Calculated properties

According to an independent-particle absorption spectrum (r2SCAN, shifted to HSE06's gap), BaLa2ZnO5 [I4/mcm] has a computed absorption onset relative to the band gap of 0.70 eV, a birefringence value (Δn) at λ = 589 nm of 0.019 and a RI at 589 nm of 2.07.
At the the Wannier-Mott model (on r2SCAN's masses and permittivity) level, ordered Mg₀.₂₅Hg₀.₇₅S [I4̄2m] (remark: by the Wannier-Mott model) shows a computed exciton binding energy Eb accounted for in the optical band gap of 0.02 eV.
At the Boltzmann equation in the hybrid HSE06 level, SrZn₇O₈ [P3m1] shows a fractional contribution of the wave-like channel to κph at room temperature (BTE, HSE06 force constants) of 4.00 %, an anisotropy factor κ_lat(max)/κ_lat(min) at room temperature from the BTE with the HSE06 hybrid functional of 1.01, a κL along the lowest-κ direction at room temperature (HSE06, BTE) of 9.66 W/(m·K), an average phonon linewidth as a percentage of frequency at room temperature from a BTE calculation at the HSE06 level of 1.60 % and a κl,avg (HSE06, T = 300 K) of 9.7 W/(m·K).
According to r2SCAN meta-GGA, Sc₃MgRu₂ [P4/mmm] has an elastic shear modulus of 43 GPa and a Young's modulus (Y) of 111 GPa.
According to G0W0@r2SCAN, SnTa₃S₆ [P6₃/mcm] has a reduction in band dispersion at EF by G₀W₀ corrections to r²SCAN of -5 %, a G0W0 occupied bandwidth (r2SCAN starting point) of 7.10 eV and a G0W0 quasiparticle weight at the Fermi level (r2SCAN starting point) of 0.668.
At the HSE06 hybrid DFT level, ZrTe₄ [P2₁/m] shows a computed energy band gap of 0.57 eV.
According to r2SCAN+rVV10, sinoite (Si₂ON₂) has a frequency of the lowest-lying optic mode at the zone centre of 191 1/cm and a frequency of the highest optical mode at the Γ point (LO–TO splitting included) of 1228 1/cm.
According to r2SCAN+rVV10, the (0001) surface plane of MgSb₄Se₇ [P3̄m1] has a surface energy of 0.16 J m-2.
According to phonons alone in r2SCAN, at 300 K, YSc₂O₄ [Cmcm] has a r2SCAN electron mean free path at room temperature of 5.7 nm.
According to r2SCAN+rVV10, CsPt₂Bi₂ [I4/mmm] has a formation energy of -0.28 eV per atom.
According to r2SCAN's bands fitted to HSE06's (with spin-orbit coupling), AgIn₅Se₈ [P4̄2m] has a bandgap of the input band structure (HSE06 with SOC) of 1.19 eV.
At the RPBE level, LaZn₂Al₂ [I4/mmm] (compare: elements) shows a bandgap computed using the RPBE functional of 0.00 eV.
At the r2SCAN+U with independent particles and r2SCAN+U's gap, where absorption reaches 1 per μm level, Mn₃V₂O₈ [Cmce] (gap: own, wavelength: 496, thickness: 200) (remark: by direct transitions alone, 0.07 eV above the indirect gap) shows a photon energy at which the absorption coefficient reaches 1 μm⁻¹ of 2.09 eV.
According to r2SCAN meta-GGA, Mn₃Co₄Ge [I4/mmm] has a largest local moment of 3.09 μ_B, a magnetic polarization J of 1.65 T, a spin polarization ratio at the Fermi energy (absolute value) of 91 % and an energy advantage of parallel spin alignment over the best alternative arrangement of 105 meV per magnetic atom.
At the r2SCAN+rVV10 level, cobaltite (CoAsS) shows an elastic shear modulus of 123 GPa and a Young's modulus (Y) of 290 GPa.
At the r2SCAN meta-GGA level, Ba2Cu2O3 [C2/m] shows a r2SCAN electronic dielectric constant of 4.21.
According to HSE06, on the structure from r2SCAN+U, RbCr₃O₈ [C2/m] has a high-frequency dielectric constant ε∞ of 3.54.
According to HSE06 hybrid DFT, Ge2TeS [P21/m] (remark: without LO-TO splitting) has a highest-frequency Γ mode without LO–TO splitting of 304 1/cm.
According to r2SCAN meta-GGA, NbPSe [Immm] has a pressure coefficient dν/dP of the highest optical mode at Γ of 11.98 cm⁻¹ per GPa, a mode Grüneisen parameter γi for the highest zone-centre optical mode of 4.45, a dω/dP of the highest Raman-active mode of 11.98 cm⁻¹ per GPa, a smallest zone-centre mode Grüneisen parameter γi (ω > 50 cm⁻¹) of 0.03, a bulk modulus under hydrostatic pressure of 135 GPa and a highest zone-centre vibrational wavenumber excluding the longitudinal-optical (LO) shift of 364 1/cm.
According to r2SCAN meta-GGA, Ti₂Nb₂C₃ [C2/m] has a compression modulus of 220 GPa.
At the TASK level, BeZnSi₂As₄ [I4̄] shows a computed energy band gap of 1.89 eV.
At the r2SCANh level, Ti₂Si₂O₇ [C2/m] shows a computed direct gap Eg^dir of 2.41 eV, a crystallographic density Dx of 3.63 g/cm3 and a formation energy with respect to competing phases of 12 meV/atom.
At the r2SCAN meta-GGA level, Y₂Cu₂Cd [Cmmm] shows a formation energy of -0.33 eV per atom.
At the r2SCAN meta-GGA level, Sn₃Te₄ [Cmmm] (temperature: 300) (remark: without scattering by electrons; metallic, and in good metals electrons carry most of the heat; the lattice part leaves out scattering by electrons, so may be too high) shows a lattice contribution to the thermal conductivity at room temperature, maximized over direction (Boltzmann equation, r2SCAN functional) of 1.37 W/(m·K), a κL (avg., isotopically pure, 300 K, r2SCAN-BTE) of 1.12 W/(m·K), a r2SCAN-BTE κl ∥ a at room temperature of 0.90 W/(m·K), a κL along b at room temperature (r2SCAN, phonon BTE) of 1.07 W/(m·K) and a lattice thermal conductivity along [001] at room temperature obtained by solving the BTE with r2SCAN force constants of 1.37 W/(m·K).